Within TASK, oxygen interstitial near the heterointerface of an amorphous Al$_{2}$O$_{3}$ film on amorphous SiO$_{2}$ (depth of 0.9 Å in amorphous Al$_{2}$O$_{3}$ from interface 2, 4 Al neighbor(s) in charge state +2, 4 Al neighbor(s) in charge state -2) (remark: one site in one model; the defect moves or rebonds away from this site; not converged with the cell's size; a charge may be bound only by the small cell; the same calculation in HSE06 missed its lab check) is found to have a U_eff (q = 0) of 1.20 eV. Within TASK, an O vacancy near the interface of SiO$_{2}$ on Si$_{0.75}$Ge$_{0.25}$(001) at the in-plane lattice constant of Si (0.4 Å deep in the a-SiO$_{2}$ layer measured from interface 1, bonded to 2 Si) (remark: one site in one model; the same calculation in HSE06 missed its lab check) is found to have a U_eff (q = +1) of -3.10 eV. Within r2SCAN, O_i defect in amorphous In-Zn oxide, cation ratio In:Zn = 1:1 (at a site where it rests at charge 0 as a peroxide ion, with O bonded to Zn at 1.99 Å, Zn at 2.16 Å, In at 2.21 Å, and O bonded to Zn at 2.12 Å, Zn at 2.19 Å, In at 2.30 Å) (remark: a learned potential made the glass; not checked against measurements, and a related check on crystals missed; a single hole may be bound too weakly; one site in one model; includes a lasting rearrangement of the glass) is found to have a correlation energy U including structural relaxation of -0.24 eV. a silicon vacancy near the interface of SiO$_{2}$ with the (001) surface of relaxed Si$_{0.5}$Ge$_{0.5}$ (8.9 angstroms inside the Si$_{0.5}$Ge$_{0.5}$ from interface 2, at a site with 2 Ge and 2 Si bonds) was studied in HISS (remark: one site in one model; a nearby site is lower; a lower state of another sort isn't counted; the same calculation in HSE06 missed its lab check), where its U_eff (q = -3) equals 0.38 eV. Within r2SCAN, an As-vacancy defect near the Al$_{2}$O$_{3}$–In$_{0.5}$Ga$_{0.5}$As(001) (cation-terminated) interface (interface 1, upper (001) surface of In$_{0.5}$Ga$_{0.5}$As, cation-terminated, adjoining Al$_{2}$O$_{3}$: site 2.0 Å within In$_{0.5}$Ga$_{0.5}$As, bonded to 2 Ga + 2 In) (remark: one site in one model; includes a wider rearrangement of the stack; not converged with the cell's size; the same calculation in HSE06 missed its lab check) is found to have a U_eff (q = -2) of -0.57 eV. a silicon vacancy close to the Si(001)/Si$_{3}$N$_{4}$ interface (9.3 Å into the Si from interface 1, Si coordination 4) was studied in r2SCAN (remark: one site in one model; a nearby site is lower; a lower state of another sort isn't counted; the defect moves or rebonds away from this site; the carrier is trapped on other atoms nearby; the same calculation in HSE06 missed its lab check), where its U_eff (q = -1) equals 0.44 eV. Mo_Al near the amorphous Al$_{2}$O$_{3}$/MoS$_{2}$ monolayer heterointerface (2.9 Å deep in the a-Al$_{2}$O$_{3}$ layer measured from interface 1, bonded to 4 O) was studied in HISS (remark: one site in one model; not converged with the cell's size; the same calculation in HSE06 missed its lab check), where its U_eff (q = +2) equals 1.72 eV. an O vacancy near the interface of amorphous HfO2 on amorphous In2O3 (3.7 Å into the amorphous In2O3 from interface 1, at a site bonded to 3 In) was studied in TASK (remark: one site in one model; a lower structure may be missing; the same calculation in HSE06 missed its lab check), where its U_eff (q = +1) equals -1.06 eV. Zn on Al's site near the interface of amorphous Al2O3 on amorphous InGaZnO4 (0.4 Å into the amorphous Al2O3 from interface 2, at a site bonded to 4 O) was studied in HISS (remark: one site in one model; involves a charge at which the stack's own anions bond to each other; not converged with the cell's size; the same calculation in HSE06 missed its lab check), where its U_eff (q = 0) equals -0.37 eV. Within TASK, V_Si near the SiO$_{2}$/Si(001) interface, model 3 (3.4 Å into the Si from interface 1, Si coordination 4) (remark: one site in one model; a nearby site is lower; a lower state of another sort isn't counted; includes a wider rearrangement of the stack; the same calculation in HSE06 missed its lab check) is found to have a U_eff (q = -1) of 0.47 eV. an N vacancy near the interface of SiO2 on Si3N4 (model 2) (6.3 Å into the amorphous Si3N4 from interface 2, at a site bonded to 3 Si) was studied in TASK (remark: one site in one model; the same calculation in HSE06 missed its lab check), where its U_eff (q = +1) equals -0.54 eV and its U_eff (q = 0) equals 1.69 eV. Within r2SCAN, vacant Ga site near the interface of pseudomorphic Al$_{0.5}$Ga$_{0.5}$N on GaN(0001) (6.2-Å depth in GaN relative to interface 1, (0001) (Ga-polar) GaN face adjoining Al$_{0.5}$Ga$_{0.5}$N, bonded to 4 N atoms) (remark: one site in one model; the same calculation in HSE06 missed its lab check) is found to have a U_eff (q = -1) of 0.41 eV and a U_eff (q = -2) of 0.41 eV. Within r2SCAN, interstitial O near the interface of orthorhombic Hf0.5Zr0.5O2(100) on amorphous SiO2 (3.0 Å into the orthorhombic Hf0.5Zr0.5O2 from interface 2, bonded to 1 Hf + 2 Zr at charge +1, bonded to 1 Hf + 2 Zr at charge -2) (remark: one site in one model; the defect moves or rebonds away from this site; its depth differs with its charge; the same calculation in HSE06 missed its lab check) is found to have a U_eff (q = -1) of -0.96 eV. interstitial H near the interface of pseudomorphic Si on Si0.75Ge0.25(001) (interface 1, 6.8 Å deep in Si, 2 bonded Si neighbours when charged +1, 1 when charged -1) was studied in TASK (remark: one site in one model; its depth differs with its charge; the same calculation in HSE06 missed its lab check), where its U_eff (q = 0) equals -0.12 eV. interstitial O near the interface of SiO2 on 4H-SiC(11-20) (0.8 Å into the amorphous SiO2 from interface 1, bonded to 2 Si at charge 0, bonded to 2 Si at charge -2) was studied in HISS (remark: one site in one model; includes a wider rearrangement of the stack; its rebonding leaves an atom further out short of a bond; the defect moves or rebonds away from this site; not converged with the cell's size; its depth differs with its charge; the same calculation in HSE06 missed its lab check), where its U_eff (q = -1) equals -0.07 eV. the Ga_As substitutional defect near the HfO$_{2}$/GaAs(110) interface (interface 1, upper (110) surface of GaAs adjoining HfO$_{2}$: site 1.1 Å within GaAs, bonded to 3 Ga + 1 Hf) was studied in r2SCAN (remark: one site in one model; not converged with the cell's size; the same calculation in HSE06 missed its lab check), where its U_eff (q = 0) equals 1.05 eV and its U_eff (q = -1) equals 0.11 eV. Within HISS, H_i close to the Si(001)–Si$_{4}$O$_{5}$N$_{2}$ boundary (depth of 0.0 Å in amorphous Si$_{4}$O$_{5}$N$_{2}$ from interface 1, 1 Si neighbor(s) in charge state +1, 1 Si neighbor(s) in charge state -1) (remark: one site in one model; includes a wider rearrangement of the stack; its rebonding leaves an atom further out short of a bond; not converged with the cell's size; the same calculation in HSE06 missed its lab check) is found to have a U_eff (q = 0) of 0.37 eV. Within HISS, Zn_Si defect near the interface between amorphous SiO$_{2}$ and the amorphous InGaZnO$_{4}$ beneath it (0.8 Å deep in the a-SiO$_{2}$ layer measured from interface 2, bonded to 4 O) (remark: one site in one model; includes a wider rearrangement of the stack; involves a charge at which the stack's own anions bond to each other; not converged with the cell's size; the same calculation in HSE06 missed its lab check) is found to have a U_eff (q = -1) of -0.29 eV. Within TASK, vacant N site near the boundary between Al$_{2}$O$_{3}$ and Al$_{0.25}$Ga$_{0.75}$N(0001) (0.9 Å into Al$_{0.25}$Ga$_{0.75}$N from interface 2, N-face Al$_{0.25}$Ga$_{0.75}$N (000-1) / Al$_{2}$O$_{3}$, mixed 1 Al, 3 Ga coordination) (remark: one site in one model; the same calculation in HSE06 missed its lab check) is found to have a U_eff (q = +1) of 2.83 eV and a U_eff (q = 0) of 0.47 eV. oxygen interstitial near the heterointerface of an amorphous HfO$_{2}$ film on amorphous InGa$_{3}$Zn$_{2}$O$_{8}$ (layer: amorphous HfO$_{2}$, distance from interface 2: 3.4 Å, bonded atoms: 2 Hf + 1 O (charge +2), 3 Hf (charge -2)) was studied in HISS (remark: one site in one model; the defect moves or rebonds away from this site; its depth differs with its charge; the same calculation in HSE06 missed its lab check), where its U_eff (q = -1) equals -0.48 eV. interstitial hydrogen near the interface of an Al$_{2}$O$_{3}$ layer on In-terminated InAs(001) (2.0 Å into the InAs from interface 2, the lower cation-terminated (001) face of InAs against Al2O3, bonded to 1 As at charge +1, bonded to 1 In at charge -1) was studied in HSE06 (remark: one site in one model; includes a wider rearrangement of the stack; not converged with the cell's size; this method missed its lab check), where its U_eff (q = 0) equals -1.10 eV. a Ga vacancy near the interface of pseudomorphic Al0.25Ga0.75N on GaN(0001) (6.2 Å into the GaN from interface 1, the Ga face, (0001), of GaN against Al0.25Ga0.75N, at a site bonded to 4 N) was studied in r2SCAN (remark: one site in one model; the defect moves or rebonds away from this site; the same calculation in HSE06 missed its lab check), where its U_eff (q = +3) equals 0.73 eV. Within TASK, a P vacancy near the interface of HfO2 on In-terminated InP(001) (8.0 Å into the InP from interface 1, the upper cation-terminated (001) face of InP against HfO2, at a site bonded to 4 In) (remark: one site in one model; not converged with the cell's size; the same calculation in HSE06 missed its lab check) is found to have a U_eff (q = +2) of -0.54 eV, a U_eff (q = +1) of 1.44 eV and a U_eff (q = 0) of -0.32 eV. Within TASK, a P vacancy near the interface of pseudomorphic In0.5Ga0.5As on InP(001) (5.2 Å into the InP from interface 1, at a site bonded to 4 In) (remark: one site in one model; the same calculation in HSE06 missed its lab check) is found to have a U_eff (q = +2) of -0.47 eV, a U_eff (q = +1) of 1.25 eV and a U_eff (q = 0) of -0.18 eV.